Computed values

When interstitial F in PtAl2 (Fm-3m) (most stable site, F next to 2 Al, host Pt displaced off the lattice sites, F taken from HF with release of H2) is calculated with RPBE on rescaled r2SCAN geometries (remark: not checked against measurements; the lowest interstitial has a host atom off its site, which may take a high barrier to reach; in the undisturbed crystal it would dissolve less, bind to vacancies more strongly and perhaps move faster), the dissolution energy neglecting zero-point vibrations is 0.86 eV and the solution energy including r2SCAN zero-point energy is 0.80 eV.

We ran r2SCAN+rVV10 on r2SCAN geometries on an additional tantalum atom in the amorphous Al2O3 matrix (charge state +1, E_F at midgap, averaged over the lowest-energy site of each cell) (remark: not checked against measurements; a learned potential made the glass) and found that its E_sol (ref. bulk Ta) is 2.82 eV and its E_sol (ref. free Ta atom) is -5.48 eV.